{"formula": "Na₃CoH₆", "sg": "Fm3̄m, #225", "xc": "r²SCAN", "calculated min. direct gap [eV]": 2.44}
{"formula": "Si₂O(BO₃)₂", "sg": "Cm, #8", "xc": "HSE06", "calculated min. direct gap [eV]": 7.68}
{"formula": "LiSmSe₂", "sg": "P3̄m1, #164", "xc": "r²SCAN+rVV10", "remark": "4f levels left out", "calculated min. direct gap [eV]": 2.28}
{"formula": "Tl2MgSnTe4", "sg": "I-42m", "xc": "HSE06", "calculated min. direct gap [eV]": 1.14, "theoretical density [g/cm³]": 6.55, "formation energy ΔE_cp relative to the most competing phases [meV/atom]": -28}
{"formula": "CaPb4Te5", "sg": "I4/mmm", "xc": "HSE06", "calculated min. direct gap [eV]": 1.44}
{"formula": "monoclinic CaC₂-II", "xc": "r²SCAN", "calculated min. direct gap [eV]": 2.99}
{"formula": "LiEuH₃", "sg": "Pm3̄m, #221", "xc": "HSE06", "calculated min. direct gap [eV]": 1.63}
{"formula": "KInS₂", "sg": "R3̄m, #166", "xc": "HSE06", "calculated min. direct gap [eV]": 3.20}